{"compound": "MnFeRhP", "space_group": "I-4", "method": "DFT-r2SCAN", "E_form [eV/atom]": -0.44}
{"compound": "MnNi4H3", "space_group": "Cm", "method": "DFT-r2SCAN", "crystallographic density D_x [g cm⁻³]": 7.86, "E_compound − E_competing phases [meV/atom]": 39, "E_coh [eV/atom]": 3.67, "Fermi-level density of states [per eV per atom]": 0.38}
{"compound": "MnCr2Se4", "space_group": "Fd-3m", "method": "r2SCAN+rVV10", "crystallographic density D_x [g cm⁻³]": 5.28, "E_compound − E_competing phases [meV/atom]": -29, "E_coh [eV/atom]": 4.00}
{"compound": "ordered In₀.₅Al₀.₅F₂", "space_group": "P6₂22", "method": "DFT-PBE", "E_form [eV/atom]": -2.86}
{"compound": "LuPd₃", "space_group": "Pm-3m", "method": "DFT-r2SCAN", "incompressibility [GPa]": 149}
{"compound": "ordered TlBr₀.₅Cl₀.₅", "space_group": "R-3m", "method": "DD-RSH-CAM with spin-orbit coupling", "calculated energy by which the lowest direct gap exceeds the band gap with the DD-RSH-CAM functional [eV]": 0.00}
{"compound": "U₂Rh₃Si₅", "space_group": "Ibam", "method": "DFT-PBEsol", "Hubbard-I promotion energy of an f electron into empty conduction states [eV]": 3.3}
{"compound": "Na2SrHgP2", "space_group": "Pmc21", "method": "DFT-HSE06", "calculated energy gap [eV]": 0.64}
{"compound": "LiBaNbS₄", "space_group": "I-4", "method": "r2SCANh", "magnetization M [Bohr magnetons per atom]": 0.00}
{"compound": "SrYbSb", "space_group": "I4/mmm", "method": "DFT-r2SCAN", "incompressibility [GPa]": 36}
{"compound": "Mn₄BeB₃", "space_group": "Pm", "method": "DFT-r2SCAN", "magnetization M [Bohr magnetons per atom]": 1.11}
{"compound": "YMg2Ag3", "space_group": "P-3m1", "method": "DFT-r2SCAN", "crystallographic density D_x [g cm⁻³]": 6.31, "E_compound − E_competing phases [meV/atom]": 30, "E_coh [eV/atom]": 2.93, "Fermi-level density of states [per eV per atom]": 0.38}
{"compound": "Cs₃Ca₃H₂Cl₇", "space_group": "P4/mmm", "method": "r2SCAN+rVV10", "E_form [eV/atom]": -2.22}
{"compound": "TlPbCuO₂", "space_group": "P-1", "method": "the learned potential PET-MAD, at its own relaxed structure and not DFT's", "equilibrium volume predicted by a machine-learned interatomic potential [Å3/atom]": 19.74, "E_form (relaxed and evaluated with an ML potential) [eV/atom]": -0.812, "energy relative to competing phases after MLIP-only relaxation [meV/atom]": 43}
{"compound": "PdHg₄", "space_group": "Im-3m", "system": "non-spin-polarized", "method": "r2SCAN+rVV10", "incompressibility [GPa]": 69}
{"compound": "TaOs₂Zn", "space_group": "Fm-3m", "method": "DFT-PBE", "calculated energy gap [eV]": 0.00}
{"compound": "Ca2TiGeO6", "space_group": "R3", "method": "DFT-HSE06", "magnetization M [Bohr magnetons per atom]": 0.00}
{"compound": "RbYO2", "space_group": "R-3m", "method": "G0W0 with the Bethe-Salpeter equation (from r2SCAN)", "remark": "estimated for the indirect exciton, with the direct one at 5.60 eV", "calculated G0W0+BSE optical gap [eV]": 5.42}
{"compound": "KCaBi", "space_group": "Pnma", "method": "r2SCAN+rVV10", "magnetization M [Bohr magnetons per atom]": 0.00}
{"compound": "sodium pertechnetate", "space_group": "I-42m", "method": "DFT-r2SCAN", "E_form [eV/atom]": -1.74}
{"compound": "iron(III) tantalate", "space_group": "I4₁md", "method": "r2SCAN+rVV10", "atomic volume [Å3/atom]": 11.0}
{"compound": "vanadium(III) bromide", "space_group": "Ama2", "method": "r2SCAN+U+rVV10", "atomic volume [Å3/atom]": 26.5}
{"compound": "Ni₄GeAs₃", "space_group": "P6₃/mmc", "method": "DFT-r2SCAN", "magnetization M [Bohr magnetons per atom]": 0.00}
{"compound": "Ga₂SeS₂", "space_group": "Imm2", "method": "r2SCAN+rVV10", "E_form [eV/atom]": -0.76}
{"compound": "Tl3TaS4", "space_group": "I-43m", "system": "gap: HSE06, wavelength: 589, thickness: 500", "method": "r2SCAN+rVV10 with independent particles and HSE06's gap, at 589 nm", "refractive index at a wavelength of 589 nm": 2.81, "optical birefringence at 589 nm": 0.000}
{"compound": "SrMn₂O₈", "space_group": "Fddd", "method": "r2SCAN+U", "magnetization M [Bohr magnetons per atom]": 0.00}
{"compound": "Zr₅C₄O", "space_group": "C2/m", "method": "DFT-r2SCAN", "crystallographic density D_x [g cm⁻³]": 6.69, "E_compound − E_competing phases [meV/atom]": 7, "E_coh [eV/atom]": 7.61, "Fermi-level density of states [per eV per atom]": 0.24}
{"compound": "CsNbCl3", "space_group": "P-6m2", "method": "r2SCAN+rVV10", "atomic volume [Å3/atom]": 27.1}
{"compound": "ThCoSi₃", "space_group": "I4mm", "method": "DFT-r2SCAN", "E_form [eV/atom]": -0.64}
{"compound": "Cu3Co2ScO8", "space_group": "R-3m", "method": "DFT-r2SCAN", "E_form [eV/atom]": -1.38}
{"compound": "CsAgC₄Cl₂", "space_group": "P2₁/m", "method": "r2SCAN+rVV10", "E_form [eV/atom]": -0.72}
{"compound": "Fe₂O(CO₃)₂", "space_group": "P-1", "method": "DFT-PBE", "crystallographic density D_x [g cm⁻³]": 2.36, "E_compound − E_competing phases [meV/atom]": 47, "E_coh [eV/atom]": 5.58}